Calculated properties

Crystal, System, Method, Remark, Harmonic O-H stretch wavenumber [cm-1], O-H bond length [Å], Bader charge of H [e]
interstitial hydrogen in amorphous indium silicon zinc oxide (In:Si:Zn = 3:1:2), "q = +1, O–H group with O–Si = 1.69 Å, O–In = 2.54, 2.61 Å, H···O = 1.77 Å to the next O", r2SCAN meta-GGA, a learned potential made the glass; this method's wavenumbers just missed their lab check, 3180, 0.993, 0.64
interstitial hydrogen in amorphous indium gallium magnesium oxide (In:Ga:Mg = 1:1:1), "charge state q = -1, hydroxyl with r(O–Mg) = 2.02, 2.04 Å and r(H···O) = 2.19 Å to the next O", r2SCAN meta-GGA, a learned potential made the glass; this method's wavenumbers just missed their lab check, 3710, 0.966, 0.57